Simulation summary

We ran HSE06 hybrid DFT on orthorhombic Ca2AuGa [#38] (remark: doubtful: it includes the strain energy of another functional's geometry) and found that its formation energy is -0.57 eV/atom.
We ran PET-MAD-S 1.6 (machine-learned potential) on orthorhombic Nb5Al [#65] and found that its Hill-averaged shear modulus GH is 46.61 GPa, its isotropic Young's modulus in the Voigt–Reuss–Hill (VRH) scheme is 126.1 GPa, its Voigt-Reuss-Hill Poisson ratio ν_VRH is 0.353, its longitudinal wave velocity of the polycrystalline aggregate is 5.169 km/s, its shear sound speed (polycrystalline) is 2.465 km/s and its Debye temperature ΘD from the average sound velocity is 316.5 K.
When C substituting for P in black P [Cmce] (1 in 24) is calculated with r2SCAN meta-GGA (remark: doubtful: it includes the strain energy of another functional's geometry), the energy of substitution is 1.76 eV.
We ran WC on the (001) monoclinic SbVO4 surface [#14] (d_slab = 5.2 Å) (remark: not the ground state) and found that its EA is 4.67 eV.
We ran N12 on a substitutional Cd impurity at the In site (site 1 of 2) in tetragonal CaIn6Sn [#123] (1 of 24 replaced) and found that its energy of substitution is 0.14 eV.
We ran DFT (PBEsol) on the (100) tetragonal CaMgBi surface [#139] (d_slab = 6.8 Å) and found that its work function φ is 3.62 eV.
We ran PET-OMat-S (machine-learned potential) on the (110) tetragonal NbV4Fe5 surface [#123] (d_slab = 7.9 Å) and found that its E_surf is 2.48 J m-2.
When MgNi6As2P2 [Amm2] is calculated with r2SCAN-L (remark: doubtful: it includes the strain energy of another functional's geometry), the formation energy is -0.38 eV/atom.
When the (100) surface of CaMnF6 [C2/m] (7.8 Å film) is calculated with r2SCAN meta-GGA (remark: doubtful: the result may have an error that comes from the set-up or the analysis), the largest atomic spin magnetic moment is 2.501 μ_B.
We ran r2SCAN meta-GGA on Pt6Ir4AlCo [Amm2] (remark: not the ground state) and found that its V/N is 14.5 A^3/atom.
When the neutral K vacancy in orthorhombic K2NaI3 [#71] (30-atom cell, μi = μi(pure element)) is calculated with WC (remark: doubtful: it includes the strain energy of another functional's geometry), the defect formation energy is 4.32 eV.
We ran HSE06 hybrid DFT on the (10-10) surface of Y3CoAl3Sn2 [P-62m] (18.6 Å film) (remark: doubtful: it includes the strain energy of another functional's geometry) and found that its E_surf is 1.09 J m-2.
We ran LDA (VWN) on the (110) monoclinic Pd4CuIn surface [#12] (d_slab = 10.4 Å) (remark: doubtful: it includes the strain energy of another functional's geometry) and found that its E_surf is 1.99 J m-2.
When a substitutional Tl impurity at the In site in tetragonal MnPd6In [#123] (1 of 4 replaced) is calculated with r2SCAN+rVV10, the energy of substitution is 1.00 eV.
When the (010) surface of Ga3AlN2As2 [Cm] (7.1 Å film) is calculated with r2SCAN meta-GGA, the EA is 4.08 eV.
When monoclinic CdZn5O6 [#8] is calculated with mBJ, the theoretical largest gap near EF is 2.126 eV and the theoretical occupied-unoccupied gap is 2.126 eV.
When a (001) film of ScPdGa (~8 Å thick, outermost Ga replaced by In) is calculated with HSE06 hybrid DFT, the work function φ is 4.38 eV.
When the neutral S vacancy (site 2 of 3) in hexagonal La3CdAlS7 [#173] (24-atom simulation cell) is calculated with HSE06 hybrid DFT, the theoretical largest gap near EF is 2.148 eV and the theoretical occupied-unoccupied gap is 2.148 eV.
We ran r2SCAN+SOC on monoclinic ordered Sr0.5Ca1.5PtCuAl4 [#8] and found that its D(E) averaged from about 0.4 eV below to about 0.4 eV above EF is 0.376 states/eV per atom.
We ran optPBE-vdW on Mg substituting for Mn (6-fold site) in Cr3Mn3Te8 [R-3m] (1 in 6) and found that its D(E) averaged from about 0.4 eV below to about 0.4 eV above EF is 0.357 states/eV per atom, its spin polarization P close to the Fermi level is 38.64 %, its M_tot per cell is 41 μ_B and its largest atomic spin magnetic moment is 4.068 μ_B.
When a (100) film of YScGa (slab thickness of about 8 Å, indexed in the ordered cell, Ga atoms nearest the surface replaced with Al) is calculated with SG4, the D(E) averaged from about 0.2 eV below to about 0.2 eV above EF is 1.490 states/eV per atom.
We ran MACE-MPA-0 (machine-learned potential) on cubic ordered Sr0.5Ca0.5Y2O4 [#216] and found that its bulk modulus is 107 GPa.
When the (11-20) rhombohedral MnFe2Ni surface [#166] (d_slab = 6.1 Å) is calculated with PET-OMat-S (machine-learned potential), the E_surf is 2.50 J m-2.
When AlVO4 [C2/m] is calculated with r2SCAN meta-GGA, the formation energy is -2.89 eV/atom.